Computed values

r²SCAN+rVV10 gives the band of the Si-O stretch of OH bonded to Si (2 modes per cell) at the reacting site before the step O-H* + (O)2Hf(NEtMe)2* → (O)3Hf(NEtMe)* + HNEtMe (earlier: Hf(NEtMe)4 binds at O-H and loses NEtMe as HNEtMe, then the grafted group loses NEtMe as HNEtMe to another O-H) on amorphous SiO2 with 4.1 OH/nm² (cell area 1.5 nm²) (remark: not checked against measurements; one small patch, and a learned potential made the glass) an absolute IR intensity A per cell (E-field perpendicular to the surface) of 42 km/mol.
r²SCAN-D4/SMD//B3LYP-D4 gives water-induced Si–N bond scission in aqueous Si(OH)3-N(CH3)SiH3 (a molecular model of SiCN) (associative mechanism, in pure water, 3 extra water molecules treated explicitly) (remark: this method missed its lab check; the change with temperature is unreliable; ωB97M-V's Si-N barriers are far below those from measured etch rates) a log₁₀(k_TST/s⁻¹) per bond (pure H₂O, 80 °C) of 1.2 and a log₁₀(k_TST/s⁻¹) per bond (pure H₂O, 160 °C) of 1.8.
r²SCAN+rVV10 predicts that a polar Pca2_1 Hf0.5Zr0.5O2(111) slab between the (0001) faces of two ruthenium electrodes shorted together (thickness 6 cation planes, ordered alloy, hcp Ru electrodes strained onto the film, abrupt single-domain, P with respect to cubic fluorite, top interface with its first electrode layer replaced by Ta, P directed away from the top) (remark: not checked against measurements; an electrode reconstructed) has a film-center-to-bulk ratio of out-of-plane polarization of 127 %.
r²SCAN+rVV10//rev-vdW-DF2 predicts that IrCp(CO)2 adsorbed on Ir(111) precovered with 1.2 (Cp) per nm² (surface cell area 1.61 nm²) (remark: the same calculation in rev-vdW-DF2 missed its lab check on clean surfaces; an adsorbate's ring lies on the surface, and has nearly left its metal) has a chemisorption or physisorption energy (negative if bound) of -3.83 eV and a coverage-induced change in adsorption energy from the clean surface (positive if weaker) of 0.25 eV.
PBEsol ΔSCF on r²SCAN+rVV10 geometries predicts that a C atom (in C2H3O2; bonded to 2 O and C) of reacted acetic acid (split into C2H3O2 (on Zr) and H (on O)) on hydroxylated monoclinic ZrO2(001) surface (7.5 bridging OH/nm²) (areal coverage of 0.93 per square nanometer) (remark: its lab check passed, but had no case like this; other products may be lower; less sure, as electrons probably drifted into a level that the hole pulls down) has a C 1s core-level binding energy (CLBE, from the surface's pre-adsorption vacuum level, aligned to one measured peak) of 293.34 eV.
LAK on r²SCAN geometries gives an O atom (bonded to 1 Ga and 3 Zn; 2.43 Å from the defect) at an O vacancy holding one H (charge -1; as H on metal; the missing O was bonded to 1 Ga and 3 Zn; nearest metals Ga at 1.6 Å, Zn at 1.7 Å, Zn at 2.1 Å, Zn at 2.2 Å and Zn at 3.0 Å) in amorphous gallium-zinc oxide (1:5 Ga:Zn) (remark: such values missed their lab check; a learned potential made the glass; it may ionize in a larger cell; metals trap two of the electrons, and in HSE06 such forms are almost never as stable as charge +1) a C_Q (e²qQ/h) of ¹⁷O of -3.14 MHz.
binary-encounter-Bethe (BEB) theory on G0W0 levels//ωB97X-D3(BJ) gives gaseous GeCl3(NC4H8) (name: trichloro(pyrrolidino)germane) (remark: not checked against measurements) an electron collisional ionisation rate coefficient in a Maxwellian plasma with kT_e = 2 eV of 4.7e-16 m³/s, an electron collisional ionisation rate coefficient in a Maxwellian plasma with kT_e = 3 eV of 4.4e-15 m³/s, an electron collisional ionisation rate coefficient in a Maxwellian plasma with kT_e = 5 eV of 3.2e-14 m³/s and an electron collisional ionisation rate coefficient in a Maxwellian plasma with kT_e = 10 eV of 1.8e-13 m³/s.
DFT (r2SCAN) predicts that Ti on In's site next to interstitial O in bixbyite In2O3 [Ia-3] (charge +2, C1 symmetry, local vibrational mode: the only one found about its light atoms, mainly a stretch of O-O) (remark: its lab check passed, but had no case like this; further local modes may be missing) has a harmonic vibrational wavenumber of 1064 cm-1, a ¹⁸O-labelled mode wavenumber in the harmonic approximation (label replacing the ¹⁶O of the defect) of 1034 cm-1 and an ω_harm (¹⁶O → ¹⁸O at an O 1.34 Å from the defect O) of 1035 cm-1.
rev-vdW-DF2 gives an ordered monolayer of the alkyne C6H10 (R-C≡CH → RCC* + ½ H2, R = butyl) on uncoated NiAl(110) substrate (4.33 × 10¹⁴ molecules/cm², 1 per cell) (remark: not checked against measurements) a SAM formation energy per molecule vs the unfunctionalized surface and gas-phase precursor (negative if exothermic) of -1.54 eV, an area-normalised energy of reaction between the uncoated substrate and the vapour (negative when exothermic) of -6.7 eV/nm² and a WF of the uncoated surface of 4.96 eV.
DFT (r2SCAN) gives a Zn atom (bonded to 5 O; to 4 O without the defect; 3.72 Å from the defect) at an O vacancy holding one H (charge -1; as H on metal; the missing O was bonded to 2 In and 2 Zn; nearest metals Zn at 1.8 Å, In at 2.3 Å, In at 2.4 Å, Zn at 2.7 Å and Zn at 3.6 Å) in amorphous In-Zn oxide (In:Zn = 1:5) (remark: such values missed their lab check; a learned potential made the glass; it may ionize in a larger cell; metals trap two of the electrons, and in HSE06 such forms are almost never as stable as charge +1) a nuclear quadrupole coupling constant C_Q of ⁶⁷Zn of 10.5 MHz and an asymmetry parameter of the nuclear quadrupole interaction of 0.40.
hybrid DFT (HSE06) gives the N_O–Zr_Al center in α-Al2O3 [R-3c, rhombohedral] (charge +1, spin 1/2, about C1 symmetry, nucleus: O with 4 Al at 1.86 to 1.98 Å, 2.66 Å from the atom with the most spin) a principal component of A(¹⁷O) with the smallest absolute value of -0.17 MHz, a ¹⁷O principal hyperfine coupling constant (middle by magnitude) of -0.18 MHz, a ¹⁷O HFC principal value Aii (greatest in magnitude) of -11.5 MHz and a core-polarization contribution to the ¹⁷O isotropic hyperfine coupling constant of 2.77 MHz.
HISS gives interstitial H near the interface of orthorhombic HfO2(100) on amorphous Al2O3 (3.5 Å into the amorphous Al2O3 from interface 1, bonded to 1 O at charge +1, bonded to 2 Al at charge -1) (remark: one site in one model; its depth differs with its charge; the same calculation in HSE06 missed its lab check) an ε(+1/-1) above the valence band of orthorhombic-phase HfO2 of 4.77 eV.
DFT (r2SCAN) gives an In atom (bonded to 5 O; 3.57 Å from the defect) at interstitial H (charge -1; as a hydroxyl; nearest metals Zn at 2.2 Å, Zn at 2.4 Å, Zn at 2.5 Å, In at 3.0 Å and In at 3.1 Å) in amorphous 3:2:1 indium-gallium-zinc oxide (remark: such values missed their lab check, which had only other elements; a learned potential made the glass; the structure isn't a minimum in HSE06; it may ionize in a larger cell; metals trap two of the electrons, and in HSE06 such forms are almost never as stable as charge +1) a ¹¹⁵In quadrupolar coupling constant C_Q of -117 MHz and an asymmetry parameter of the nuclear quadrupole interaction of 0.82.
hybrid DFT (HSE06) predicts that the F_O–V_O center in A-type La2O3 (charge -3, spin 1, on the O site with 6 La at a mean 2.73 Å and the O site with 4 La at a mean 2.39 Å, about C1 symmetry, nucleus: O with 4 La at 2.36 to 2.45 Å, 5.97 Å from the atom with the most spin) (remark: the ground state is unsure) has a principal component of A(¹⁷O) with the smallest absolute value of -3.43 MHz, a ¹⁷O principal hyperfine coupling constant (middle by magnitude) of -3.49 MHz, a ¹⁷O HFC principal value Aii (greatest in magnitude) of -4.65 MHz and a core-polarization contribution to the ¹⁷O isotropic hyperfine coupling constant of 0.21 MHz.
transition-state theory with Eckart tunneling on r²SCAN-D4//ωB97X-D3(BJ) gives the gas-phase ligand exchange ReF6 + SiH2I2 → ReF5I + SiH2FI (remark: not checked against measurements; strong spin-orbit coupling is left out) a base-10 logarithm of the limiting high-pressure rate constant k∞ in cm³ molecule⁻¹ s⁻¹ at 100 °C of -29.1, a base-10 logarithm of the limiting high-pressure rate constant k∞ in cm³ molecule⁻¹ s⁻¹ at 200 °C of -26.2, a base-10 logarithm of the limiting high-pressure rate constant k∞ in cm³ molecule⁻¹ s⁻¹ at 300 °C of -24.3 and a base-10 logarithm of the limiting high-pressure rate constant k∞ in cm³ molecule⁻¹ s⁻¹ at 400 °C of -22.9.
DFT (r2SCAN) gives substitutional boron on an nickel site in a-Ni55W45 (site-averaged) (remark: this method missed its lab check; a learned potential made the glass; some hops differ from the host atom's; only 2 sites gave a value; sites were chosen for an easy hop of the host's atom) an activation energy offset from nickel self-diffusion by vacancy hopping (migration energy difference minus vacancy binding energy) of -0.53 eV.
DLPNO-CCSD(T)/CBS//B3LYP-D4 plus ωB97M-V/SMD solvation gives the process HF + ZrF3(OSi(OH)3) → Si(OH)4 + ZrF4 in the aqueous phase (undissociated species, c = 1 mol/L, pure H2O as implicit solvent only) (remark: checked against only a few measurements; the continuum hydrates HF too weakly) a reaction free energy at 25 °C of -34.6 kJ mol⁻¹.
rev-vdW-DF2 gives adsorbed CH2C(CH2)NCCH2 on Co/Si-terminated CoSi2(110) a d(C_ads–Co_surf), shortest of 2.13 Å, a d(C_ads–Si_surf), shortest of 1.89 Å, a d(N_ads–Si_surf), shortest of 1.86 Å, a maximum C–C bond distance in the adsorbate of 1.50 Å and a longest C-N bond length in the adsorbate of 1.43 Å.
r²SCAN+rVV10 gives one tantalum atom on free-standing monolayer 1H-MoSe2 with a vacancy of one molybdenum and three of its selenium neighbours (cut from the upper face) (deposited from above, final relaxed position, 77 atoms in the periodic sheet) a HOMO level, with the atom-side vacuum level as zero of -5.30 eV and an E_LUMO − E_vac (atom side) of -4.89 eV.
PBEsol on HSE06 geometries gives the Ca_Hf–Cu_i center in m-HfO2 (charge 0, spin 1/2, about C1 symmetry, nucleus: O with 1 Cu at 1.90 Å, 2 Hf at 2.05 to 2.13 Å and 1 Ca at 2.32 Å, 1.9 Å from the atom with the most spin) an a_iso(¹⁷O) of -27.9 MHz, a ¹⁷O anisotropic hfi parameter (A∥ − a)/2 of -18.5 MHz, a ¹⁷O NQCC of -4.09 MHz and a spin-up minus spin-down electron count in the atom's Voronoi cell of 0.113 electrons.
ωB97X-D3(BJ) predicts that the gas-phase insertion reaction of SiF2 with InF3 giving In(SiF3)F2 has an In–F bond distance (reacting bond, first reactant) of 1.92 Å, a Mayer bond order of the reacting In-F bond in the first reactant of 0.91 and a Hirshfeld charge q_In in reactant 1 of 0.99 e.
DFT (r2SCAN) gives W on C's site in 4H-SiC [P63mc] (4H polytype, hexagonal (h) C site, charge +3, 1 unpaired electron, W relaxed off the site, like an interstitial beside a vacancy) a W off-centering distance d_off of 1.59 Å.
hybrid DFT (HSE06) gives oxygen interstitial near the heterointerface of an amorphous HfO2 film on amorphous InGa3Zn2O8 (d = 0.0 Å from interface 2 into the a-HfO2, bonded to 2 O (charge +2), bonded to 2 Hf, 1 In and 1 Zn (charge -2)) (remark: one site in one model; a metastable level; includes a wider rearrangement of the stack; the defect moves or rebonds away from this site; not converged with the cell's size; this method missed its lab check) an Et − Ev (0/-1), a-InGa3Zn2O8 of 2.02 eV, an Ec − E(0/-1), amorphous InGa3Zn2O8 of 0.84 eV, an Et − Ev (0/-1), a-HfO2 of 1.95 eV, an Ec − E(0/-1), amorphous HfO2 of 3.60 eV, an Et − Ev (-1/-2), a-InGa3Zn2O8 of 1.52 eV and an Ec − E(-1/-2), amorphous InGa3Zn2O8 of 1.34 eV.
a mean-field microkinetic model on r²SCAN+rVV10//rev-vdW-DF2 (worse than guessing on published processes) predicts that thermal ALD of TiSi2 on Si-terminated C49-TiSi2(021) (axes a < c < b) from TiF4, then Si2H6 (doses: 10 Pa for 2 s then 100 Pa for 10 s, with 5 s purges) (remark: this model missed its lab check; some by-products' volatility is assumed; self-limited growth) has a net Si deposition per ALD cycle at 300 °C of 7.5 atoms/nm² and a net Ti deposition per ALD cycle at 300 °C of 3.8 atoms/nm².